First-principles data

EuO (europium monoxide), (110)-oriented film, thickness ≈ 9 Å, Gd substituted for the outermost Eu by r2SCAN meta-GGA (remark: doubtful) => net spin moment 1.76 μB per atom
L10 MnGa (101) surface, 6.5 Å thick layer by DFT (PBEsol) => net spin moment 1.43 μB per atom